First-principles data

Crystal	Space group	System	Functional	Computed electronic band gap [eV]
InSbSe4	C2/m	-	DFT-HSE06	0.00
PbHg2ZnTe4	I-4	-	DFT-HSE06	1.01
orthorhombic TaNb2Cr2N5	Imm2	at 5 GPa	DFT-HSE06	0.00
hexagonal chromium mononitride (CrN)	P63mc	-	DFT (LDA)	0.00